Simulation summary

| Formula | System | Method | Remark | net growth per cycle (GPC) of Mo at 300 °C [atoms/nm²] | net growth per cycle (GPC) of N at 300 °C [atoms/nm²] | net growth per cycle (GPC) of Mo at 400 °C [atoms/nm²] | net growth per cycle (GPC) of N at 400 °C [atoms/nm²] |
|---|---|---|---|---|---|---|---|
| thermal ALD Mo2N from MoI4 + (CH3)2NNH2 (in that order) on Mo/N-terminated β-Mo2N(001) | doses: 10 Pa for 2 s then 100 Pa for 10 s, with 5 s purges | a mean-field microkinetic model on RPBE//rev-vdW-DF2 (worse than guessing on published processes) | this model missed its lab check; the model lacks some of a nitride's states, so a lack of growth may be false; growth from the precursor alone may be false; saturation is unsure, as dense layers rebuild the surface; unlimited, CVD-like growth from an endless supply of gas, off the film's composition | 0.29 | 0.00 | 16 | 0.12 |